Computed values

Formula, Symmetry, System, Method, Remark, Result, expt.
Ag1 I4 In1, "P2/m, No. 10", -, DFT (PBE), doubtful: it includes the strain energy of another functional's geometry, enthalpy of formation -0.52 eV atom⁻¹, -
Nb1 Ta3(010) surface, "Cmmm, No. 65", 7.1 Å thick film, DFT (PBEsol), -, density of electronic states g(E) within roughly 0.2 eV on either side of the Fermi level 1.347 states/eV per atom, -
tetragonal lanthanum oxide chloride, -, "tellurium at the chlorine position (Te(Cl)), 1/8 substitution", DFT (PBE), -, cell parameter a 4.118 angstrom; unit cell dimension c 7.400 angstrom; average of the 18 shortest interatomic distances from the doping site 3.667 angstrom; lattice volume change on a per-atom basis 5.339 %, -
Mo1 S4 Ta1, "Pmmn, No. 59", "2D form, number of layers: 2", r2SCAN+rVV10, -, cleavage energy E_cl 0.40 J/m², -
cubic cadmium monosulfide(110) surface, "F-43m, No. 216", 8.3 Å thick film, DFT (PBEsol), -, E_vac − E_VBM 6.00 eV, "CdS (phase not stated): ionisation energy 6.7 eV (single crystal, (110) face, 1x1 surface)"
Sn2SiGe3N8, Pm, -, PET-MAD-S 1.6 (machine-learned potential), -, mean atomic volume 13.2 Å³ per atom, -
TaW3S6Te2, P3m1, "Sb substituting for Te (9-fold site), 1 in 6", r2SCAN+D3(BJ), -, energy of substitution 0.16 eV, -
Nb1 Si1 Ta1(11-20) surface, "P3m1, No. 156", 5.0 Å thick film, DFT (PBE), -, specific surface energy 1.90 J/m², -
zinc-blende scandium(III) nitride(110) surface, -, 5.1 Å thick film, DFT (PBEsol), -, E_vac − E_CBM 2.31 eV, -
Ge1 O4 Si1(100) surface, "P21, No. 4", 4.4 Å thick film, HSE06@PBE, -, calculated energy gap 6.13 eV, -
Nb2 O6 Pb1 Sr1, "Fm-3m, No. 225", "thallium at the lead position (Tl(Pb)), 1/4 substitution", r2SCAN meta-GGA, doubtful: a reported test of magnetic order or of stability may not show what is said of it, energy of substitution -1.31 eV, -
As1 Ga2 In1 P2, "P3m1, No. 156", -, r2SCAN meta-GGA, -, calculated maximum gap around the Fermi energy 1.078 eV; calculated electronic gap between occupied and empty levels 1.078 eV, -
epsilon-titanium(II) hydride(101) surface, "I4/mmm, No. 139", 10.2 Å thick film, DFT (PBE), -, specific surface energy 1.28 J/m², -
S4 Te2 W3, -, 2D form, DFT (PBEsol), -, average nearest-neighbor distance 2.468 angstrom; thickness excluding van der Waals radii 3.901 angstrom; cell parameter a 5.608 angstrom; Te–neighbour distance averaged over the 3 closest atoms 2.713 angstrom; S–neighbour distance averaged over the 3 closest atoms 2.399 angstrom, -
BaCuRuAs2, I-4m2, "(100) surface, 8.3 Å film", DFT (PBE), -, electron work function 3.53 eV, -
CsNaAu2, P4/mmm, "(110) surface, 8.3 Å film", DFT (PBEsol), -, electron work function 2.96 eV, -